Within PBEsol, Zr3Pt2Si4 [C2/m] (-0.75% biaxial strain in the (010) plane) is found to have a DOS near EF (about ±0.2 eV) of 0.293 states/eV per atom, a strain energy of 1.433 meV per atom and a mean biaxial stress (tension positive) of -1.920 GPa.
BaMgAgGa [R3m] was studied in PBEsol, where its DOS near EF (about ±0.2 eV) equals 0.637 states/eV per atom and its average Fermi velocity equals 3.493 10⁵ m/s.